formula & system & method & remark & isotropic hyperfine parameter a for ⁴⁷Ti [MHz] \\
\hline
rutile titanium(IV) oxide & Ga$_\text{Ti}$-V$_\text{O}$ pair, charge 0, spin 1/2, about C1 symmetry, nucleus: Ti with 6 O at 2.00 to 2.02 Å, with the most spin & HSE06 & hardly checked against measurements for such a metal; the defect's images may have set the spin's place; much of the isotropic part may be the PAW potential's error; the orbital term is left out, and may be large & 27.8 \\
4H-carborundum & Ti$_\text{Si}$-C$_\text{i}$ pair, 4H polytype, charge -1, spin 1/2, on the quasi-cubic site of Si, about Cs symmetry, nucleus: Ti with 5 C at 1.91 to 2.09 Å, part of the defect, 1.91 Å from the atom with the most spin & DD-PBE0 on HSE06 geometries & transition-metal guests' couplings missed their lab check; much of the isotropic part may be the PAW potential's error; the orbital term is left out, and may be large & 7.14 \\
tetragonal strontium titanium trioxide & point defect Pd$_\text{Ti}$, charge -2, spin 1, about Ci symmetry, nucleus: Ti with 6 O at 1.80 to 2.02 Å, 3.9 Å from the atom with the most spin, mean of 4 alike & r2SCAN on HSE06 geometries & hardly checked against measurements for such a metal; much of the isotropic part may be the PAW potential's error; some of the distortion may be the host's own; the orbital term is left out, and may be large; in a test radical the isotropic part was over 25% off the all-electron value & -4.37 \\